DFT results

| formula | symmetry | case | method | remark | result | measured |
|---|---|---|---|---|---|---|
| BiAgCd | P6_3mc | - | mBEEF | - | calculated band-gap energy 0.00 eV | - |
| ZrLa2MgO6 | R-3 | on the lattice of MgLa2TiO6 | B3LYP | - | calculated minimum direct energy gap 6.578 eV | - |
| Pt2RhRu | P4/mmm | - | DFT-PBEsol | - | bulk modulus K 306 GPa | - |
| HgSnTeSe | Cm | - | DFT-r2SCAN | - | mean atomic volume 33.1 A^3/atom | - |
| SrNaAs | F-43m | - | PET-MAD-S 1.6 (machine-learned potential) | - | bulk modulus K 31 GPa | - |
| Pb2ScNbO6 (lead scandium niobate) | P4/mmm | - | r2SCAN+rVV10 | - | mean atomic volume 13.3 A^3/atom | - |
| MgSiO3 | Pm-3m | - | DFT-HSE06 | - | formation enthalpy -2.47 eV per atom | MgSiO3 (enstatite, Pbca): formation enthalpy -1550 kJ/mol, or -3.2129 eV/atom (298 K) |
| Sn2GePb5 | Cmm2 | - | DFT-HSE06 | - | mean atomic volume 37.5 A^3/atom | - |
| HfV3C4 | Pmm2 | - | DFT-PBEsol | - | formation enthalpy 0.04 eV per atom | - |
| AuInAs2 | P2/m | - | DFT-HSE06 | - | density of states within about 0.2 eV of the Fermi energy 0.306 states/eV per atom | - |
| CdO (cadmium oxide) | Fm-3m | -2.25% biaxial strain in the (110) plane, other dimensions held | rev-vdW-DF2 | - | density of states within about 0.2 eV of the Fermi energy 0.204 states/eV per atom; Fermi-surface average of vF 2.269 10⁵ m/s; strain energy Es 13.31 meV per atom; mean in-plane normal stress in the tension-positive convention -7.484 GPa | - |
| NiYB2 | Amm2 | +2.25% uniaxial strain along [100] | DFT (LDA) | without LO-TO splitting | ω_max(Γ) 1034 cm⁻¹ | - |
| ZnAg2Ti | I4/mmm | - | PET-OMAD-S (machine-learned potential) | - | elastic stiffness c44 72.85 GPa; Poisson's ratio from the Hill-averaged bulk and shear moduli 0.375 | - |
| PtRuW2 | I4/mmm | - | DFT-r2SCAN | - | formation enthalpy -0.16 eV per atom | - |
| BSi2As | I-42d | at 1.5 GPa | DFT (LDA) | - | calculated band-gap energy 0.00 eV | - |
| NbSnGe2 | Pmc2_1 | - | DFT-PBEsol | - | lowest zone-centre optic mode frequency (negative when imaginary) 63.36 cm⁻¹ | - |
| CsHSe | I4mm | - | GLLB-SC | - | calculated minimum direct energy gap 5.418 eV | - |
| Zn2BeTe3 | P3m1 | at 0.5 GPa | DFT-PBEsol | - | mean atomic volume 25.8 A^3/atom | - |
| GeSi3 | P-4m2 | -1.5% biaxial strain in the (001) plane | rSCAN | - | strain energy Es 5.269 meV per atom; mean in-plane normal stress in the tension-positive convention -2.772 GPa | - |
| VS2IBr | P-1 | on the lattice of NbS2IBr | vdW-DF3-opt2 | - | calculated minimum direct energy gap 0.759 eV | - |
| LaCoH6 | R-3m | - | DFT-r2SCAN | - | lattice parameter along the a axis 4.535 angstrom; lattice constant c 11.36 angstrom; calculated density 5.020 g/cm^3; ⟨dNN⟩ 1.640 angstrom | - |
| SrCaBr2 | R-3m | +3% uniaxial strain along [1-100], other dimensions held | DFT-r2SCAN | - | lowest zone-centre optic mode frequency (negative when imaginary) 40.42 cm⁻¹ | - |
| NbTaAsP | Pmm2 | - | SevenNet-l3i5 (machine-learned potential) | - | bulk modulus K 186 GPa | - |
| Lu2Si2O7 (lutetium pyrosilicate) | C2/m | - | DFT-r2SCAN | - | formation enthalpy -3.52 eV per atom | - |